First-principles data

formula  case  functional  remark  shortest bond length N-Ga [Å]  longest bond length N-Ga [Å]  bond length N-C (to the adsorbate) [Å]
clean GaN(101̄0)  surface N atom (bonded to 3 Ga, and to C of the adsorbate; 0.1 Å above the adsorbate-free surface's top heavy atom) beside intact adsorbed hexafluoroacetylacetone (enol), coverage 1.01 per nm²  r2SCAN+rVV10  at best metastable, as a reacted form is lower  1.97  1.99  1.53